DFT results

α-quartz SiO2 in P3221, Mg on Si's site next to a vacancy of O, charge +1, spin 1/2, about C1 symmetry, nucleus: Mg with 3 O at 1.80 to 1.96 Å, part of the defect, 1.96 Å from the atom with the most spin by DD-PBE0 on HSE06 geometries (remark: HSE06, which gave the structure, may spread the hole too far) → ²⁵Mg quadrupolar coupling constant CQ -36.0 MHz, Voronoi spin population of the atom -0.004 electrons
MgO in Fm-3m, B substitutional on Mg, charge 0, spin 1/2, about C3v symmetry, nucleus: Mg with 6 O at 2.05 to 2.38 Å, 3.89 Å from the atom with the most spin, mean of 3 alike by HSE06 → ²⁵Mg quadrupolar coupling constant CQ 7.89 MHz, nuclear quadrupole coupling asymmetry η 0.00, Voronoi spin population of the atom 0.006 electrons, site-projected net spin of s character (PAW sphere) 0.001 electrons, integrated p spin density inside the atomic PAW sphere 0.001 electrons